1. Sr₃Nb₂SnO₉ [P4/mmm]: AM05 DOS near E_F (about ±0.4 eV) 0.179 states/eV per atom
2. TiWNi₃Al₃ [R3m]: DFT-PBEsol DOS near E_F (about ±0.2 eV) 0.469 states/eV per atom
3. ordered GeS₀.₂₅Se₀.₇₅ [Pm], under uniaxial strain of +1% in the [010] direction, other dimensions fixed: rev-vdW-DF2 (remark: doubtful) hole effective mass m_h* harmonically averaged over directions 0.497 m₀
4. B₃PAsSb [P3m1]: DFT-r2SCAN CBM effective mass 0.32 m₀